At the r2SCAN meta-GGA level, Zr3Rh [P4/mmm] shows an electric field gradient (EFG) V_zz at rhodium nuclei of -2.81 ×10²¹ V/m² and a Rh quadrupolar asymmetry parameter η_Q of 0.00.